Calculated properties

| Compound | Space group | System | Method | Remark | Result |
|---|---|---|---|---|---|
| wurtzite aluminium nitride | - | Ta on the Al site (Ta$_{\mathrm{Al}}$), total spin moment of 2 μB in the 0 charge state and 3 μB in the -1 charge state | DD-r²SCAN + one-dimensional multiphonon theory with HSE06 coupling | the carrier changes its orbital on the way; from an extrapolated curve; such values missed their lab check badly, and real capture can be far faster | direct multiphonon capture cross-section at 300 K (electron capture at charge 0) 6.5e-14 cm² |
| 3C-carborundum | - | Co on the Si site (Co$_{\mathrm{Si}}$), 3C polytype, charge -1, spin 2, about D2d symmetry, nucleus: Si with 4 C at 1.85 to 1.90 Å, 3.07 Å from the atom with the most spin, mean of 4 alike | HSE06 | the isotropic part lacks core polarization | isotropic ²⁹Si hyperfine coupling a -4.64 MHz; axial ²⁹Si hyperfine coupling b (A∥ = a + 2b) -0.71 MHz |
| substitutional Cl on the O site in amorphous Ga-Zn-O (Ga:Zn = 1:2) | - | 3-fold O site, pre-defect distances 1.86/1.88 Å to Ga and 1.96 Å to Zn | DD-PBE0 | a learned potential made the glass; not checked against measurements; one site in one model; includes a lasting rearrangement of the glass | transition level below conduction band (+1/-1) 0.11 eV |
| Zn_2 cluster adsorbed on Cu(111) | - | most stable configuration found, no reaction with the surface | RPBE | the same calculation in r2SCAN+rVV10 missed its lab check | binding energy per atom against isolated adatoms (positive if bound) -0.04 eV; energy to detach one atom as an isolated adatom -0.08 eV; energy per atom relative to the bulk metal 0.05 eV; binding energy per atom against free atoms (positive if bound) 0.69 eV |
| In-Ga-Zn oxide (amorphous, 2:3:1 metal atomic ratio) | - | interstitial H (charge -1; with two electrons trapped on metals) | r²SCAN | not checked against measurements; a learned potential made the glass; with the core hole its sign may differ; some sites may ionize in a larger cell; some sites aren't minima in HSE06; some sites include a lasting rearrangement of the glass; most sites are probably less stable than at charge +1 | scatter (1σ) of the initial-state O 1s binding-energy shift (among 34 sites, each averaged over the O other than a hydroxyl's within 4 Å of the defect, relative to the same atoms without it) 0.10 eV |
| Si(100)(2×1)-F, one F atop each dimer atom | - | etch step (*Si)2(*SiF)CF + F(g) → (*Si)2CF2 + *SiF• (F• breaking the C-Si dimer bond, from the C side; C in place of the reacting Si atom), periodic surface cell, 1.18 nm² in area | r²SCAN+rVV10 | not checked against measurements; other bonds change too | reaction energy (from the separated reactants to the product) -4.59 eV |
| elementary step MoCl$_4$* → MoCl$_3$* + Cl* on the Si termination of tetragonal MoSi$_2$(112) at 7.3 nm⁻² H precoverage | - | slab area 1.24 × 10⁻¹⁴ cm² per cell | harmonic transition-state theory on optB88-vdW//rev-vdW-DF2 | the same calculation in rev-vdW-DF2 missed its lab check on clean surfaces' barriers; the layer rearranges into a higher form than its reference, and a lower one may exist; may be too fast, as any rise to the separated fragments isn't counted | log10 of the forward rate constant in s⁻¹ (200 °C) 11.4; log10 of the forward rate constant in s⁻¹ (300 °C) 11.7; log10 of the forward rate constant in s⁻¹ (400 °C) 11.9; log10 of the reaction probability per collision from the gas (300 °C, if the layer doesn't block it) 0.0 |
| amorphous In-Ga-O with In:Ga = 2:1 | - | O atom (bonded to 1 In and 2 Ga; 2.68 Å from the defect) at an O vacancy (charge 0; the missing O was bonded to 1 In and 2 Ga; nearest metals Ga at 1.5 Å, In at 2.1 Å, Ga at 2.1 Å, In at 3.0 Å and In at 3.5 Å) | LAK on r²SCAN geometries | such values missed their lab check; a learned potential made the glass | quadrupole coupling C_Q of ¹⁷O 5.56 MHz |
| MgO | Fm-3m | Ga on Mg's site, charge 0, spin 1/2, about Oh symmetry, nucleus: O with 5 Mg at 2.06 to 2.11 Å and 1 Ga at 2.19 Å, 2.19 Å from the atom with the most spin, mean of 6 alike | r²SCAN on HSE06 geometries | this charge is never the stable one | quadrupole coupling eQVzz/h of ¹⁷O -1.23 MHz; net spin on the atom (in its Voronoi cell) 0.074 electrons |
| Si-O bond cleavage in SiF-O by aqueous H$_3$PO$_4$, at a vertex of the Si$_6$O$_9$ prism on the lateral edge between its two triangles, other vertices bearing H (SiO$_2$ cluster model) | - | plus 3 explicit H2O, etchant conc. 1 M, proceeding associatively | ωB97M-V/SMD//B3LYP-D4 | this method missed its lab check; the vibrations don't confirm a saddle | Gibbs energy barrier at 25 °C (largest rise from the reactants or any minimum reached first) 66.9 kJ/mol; log10 of the Eyring rate per bond in s⁻¹ (25 °C, 1 mol/L of etchant) 1.1; log10 of the second-order Eyring rate constant per bond in L mol⁻¹ s⁻¹ (25 °C, dilute limit) 1.1 |
| polar Pca2₁ phase of Hf$_{0.75}$Zr$_{0.25}$O$_2$ with 6.25 cat.% Sr and compensating vacancies on 3.12% of O sites | - | zero pressure, single Hf$_{23}$Zr$_7$Sr$_2$O$_{62}$ SQS realization, uniform (no nucleation or domain walls) switching via Pbcm with through-plane O displacement past the cations | PBEsol | the same calculation in r2SCAN+rVV10 missed its lab check; real films switch at far lower fields | intrinsic coercive field from the path's steepest slope (forward) 18.1 MV/cm; intrinsic coercive field from the path's steepest slope (backward) 18.0 MV/cm |
| WSi2 | I4/mmm | free-standing 1.14 nm thick (110) film, 5 atomic layers, with 5.6 O atoms/nm² adsorbed in an ordered layer on the top face | PBEsol on rescaled r²SCAN geometries | - | density of states at the Fermi level (per atom of the conductor) 0.528 states/(eV atom) |
| zinc-blende gallium monoarsenide | F$\bar{4}$3m, cubic | vacancy–Sn complex (v$_{\mathrm{As}}$–Sn$_{\mathrm{Ga}}$), charge +1, spin 1/2, about Cs symmetry, nucleus: Ga with 4 As at 2.45 to 2.46 Å, 4.13 Å from the atom with the most spin, mean of 2 alike | PBEsol on HSE06 geometries | this charge is never the stable one | net spin on the atom (in its Voronoi cell) 0.025 electrons |
| amorphous Al2SiO5 | - | reaction Si-O + H2 → Si-H + H-O of one molecule with one Si-O bond, at one 1.57 Å bond picked for a low transition state, with the attacked Si bonded to 4 O, and the leaving O to 1 Si and 1 Al at an angle of 121° to the bond | r²SCAN+rVV10 | this method missed its lab check on reaction energies; a learned potential made the glass; the search is unsure in glasses with a metal; the attacked bond doesn't fully break | free energy of reaction (each gas at 1 bar, 25 °C) 1.50 eV; free energy of reaction (each gas at 1 bar, 400 °C) 1.99 eV; free energy of reaction (each gas at 1 bar, 900 °C) 2.65 eV |
| beta-gallia | C2/m, monoclinic | Zr–Zn complex (Zr$_{\mathrm{Ga}}$–Zn$_{\mathrm{Ga}}$), charge +1, spin 1/2, on the Ga site with 4 O at a mean 1.84 Å and the Ga site with 6 O at a mean 2.00 Å, about C1 symmetry, nucleus: Ga with 4 O at 1.81 to 1.90 Å, 1.9 Å from the atom with the most spin | PBEsol on HSE06 geometries | - | quadrupole coupling eQVzz/h of ⁶⁹Ga 24.2 MHz; net spin on the atom (in its Voronoi cell) -0.003 electrons |
| V_N defect in the interface region of HfO$_2$ on GaN(0001) | - | 0.9 Å deep in GaN from interface 2, the N-polar (000$\bar{1}$) face of GaN in contact with HfO$_2$, coordinated by 3 Ga and 1 Hf | r²SCAN | one site in one model; the same calculation in HSE06 missed its lab check | effective correlation energy U (charge 0) -0.10 eV; effective correlation energy U (charge -1) 1.02 eV; effective correlation energy U (charge -2) -0.30 eV |
| Ge(001)-(2×1):Cl surface, apart from the reacting sites | - | reaction F* + H* → HF(g) (recombinative desorption) at the two atoms of one dimer (Ge-F and Ge-H), slab model with a 2.56 nm² lateral cell | RPBE//r²SCAN+rVV10 | not checked against measurements | reaction energy (to the separated products) 0.98 eV; reaction energy (to the adsorbed products, before desorption) 0.70 eV; desorption energy of the gaseous product 0.28 eV |
| amorphous In-Ga-O with In:Ga = 1:1 | - | O atom (neighbours In at 2.05 Å (which has 4 O), In at 2.19 Å (5 O), In at 2.22 Å (6 O)), defect-free, melt-quenched sample 6, broadened by 1 eV, energy scale aligned to the experimental peak of ZnO | r²SCAN with a full core hole | such values missed their lab check; a learned potential made the glass | onset of the O K-edge absorption (where the cross-section reaches 0.25 Mb) 530.88 eV; centroid of the O K-edge absorption (over 528 to 548 eV) 538.10 eV; peak energy of the O K-edge absorption (1st of 3 peaks) 533.0 eV; peak energy of the O K-edge absorption (2nd of 3 peaks) 537.6 eV; peak energy of the O K-edge absorption (3rd of 3 peaks) 545.7 eV |
| bare (110)-oriented molybdenum surface | - | surface Mo atom (bonded to 10 Mo, and to Cl of the adsorbate; level with the adsorbate-free surface's top heavy atom; one of 3 alike) beside intact adsorbed WOCl4, adsorbate coverage of 0.89 per nm² | PBEsol ΔSCF on r²SCAN+rVV10 geometries | its lab check passed, but had no case like this; partly dissociated, with a bond stretched by over 18%; at best metastable, as a reacted form is lower | core-level Mo 3d5/2 binding energy (from the Fermi level, calibrated to one measured line) 227.77 eV; core-level Mo 3d5/2 binding-energy shift (relative to the substrate's own line) -0.12 eV |
| cubic Y2O3 | Ia-3 | Zn on Y's site, charge 0, spin 1/2, on the Y site with 6 O at a mean 2.28 Å, about C1 symmetry, nucleus: O with 4 Y at 2.26 to 2.37 Å, 2.79 Å from the atom with the most spin | DD-PBE0 on HSE06 geometries | a lower, rearranged state exists; the sign means little, as η is near 1 | quadrupole coupling eQVzz/h of ¹⁷O 1.07 MHz |
| wurtzite AlN(0001) thin-film capacitor with its top and bottom Ni(001) electrodes shorted together | - | 8 cation layers thick, fcc Ni strained to match the film, abrupt interfaces, single domain, layers numbered along the polarization direction | r²SCAN+rVV10 | not checked against measurements; the electrode is strained by up to 5.8% | out-of-plane polar cation-anion offset in cation plane 1 0.57 Å; out-of-plane polar cation-anion offset in cation plane 2 0.59 Å; out-of-plane polar cation-anion offset in cation plane 3 0.59 Å; out-of-plane polar cation-anion offset in cation plane 4 0.59 Å; out-of-plane polar cation-anion offset in cation plane 5 0.59 Å; out-of-plane polar cation-anion offset in cation plane 6 0.59 Å |
| O vacancy with added S near the amorphous HfO$_2$/amorphous In$_2$O$_3$ interface | - | d$_{int}$ = 1.0 Å (in a-HfO$_2$, from interface #1) | HISS | one site in one model; includes a wider rearrangement of the stack; its depth differs with its charge; the same calculation in HSE06 missed its lab check | transition level above valence band of amorphous In2O3 (+6/+2) 1.73 eV |
| Rh | Fm-3m | cleavage through a sheet of interstitial H in the (111) plane, 8.0 H per nm² or 1 per 2 primitive cells of the plane, neutral cell, cut between atomic planes 2.19 Å apart | r²SCAN | not checked against measurements | relaxed work of separation (both faces together) 3.49 J/m² |
| aqueous reaction HF + H7FO12Si8 (SMILES F[Si]12O[SiH]3O[SiH]4O[SiH]5O[SiH](O3)O[SiH](O[SiH](O5)O[SiH](O4)O1)O2) → H8F2O12Si8 (SMILES O[SiH]1O[SiH]2O[SiH]3O[SiH](O1)O[SiH]1O[SiH](O3)O[SiH](O2)O[Si](F)(F)O1) | - | 1 M undissociated species in pure water, implicit solvent only | ωB97M-V/C-PCM//B3LYP-D4 | checked against only a few measurements | Gibbs energy of reaction at 25 °C 3.7 kJ/mol |